Sc₂CF₂, neutral C vacancy defect in a sheet, supercell size: 35 atoms by GGA-PBEsol => vacuum work function 3.71 eV
L12 Pt₃In(111) in Pm3̄m, #221, 6.9 Å thick layer by r²SCAN => vacuum work function 5.02 eV
ZrAgAl(100) in I4mm, #107, 10.6 Å thick layer by r²SCAN => vacuum work function 3.78 eV
Hf₃V₂S₁₀ in C2/m, #12, 2D sheet, 1L nanosheet by r²SCAN+D3(BJ) => vacuum work function 6.31 eV